{"compound": "gaseous RuBr(CO)3⁻", "system": "singlet, anion of: bromotricarbonylruthenium", "method": "ωB97X-D3(BJ)", "Ru-Br internuclear distance [Å]": 2.530, "smallest ruthenium–carbon internuclear separation (central atom to ligand) [Å]": 1.825, "maximum centre-to-ligand Ru–C distance [Å]": 1.899, "θ_min(Br–Ru–C) [degrees]": 94, "θ_max(Br–Ru–C) [degrees]": 170, "min ∠C-Ru-C [degrees]": 89}